crystal & symmetry & method & largest spin moment within a sphere [μB] \\
\hline
tetragonal La2FeZnC & P4/mmm & r2SCAN & 2.04 \\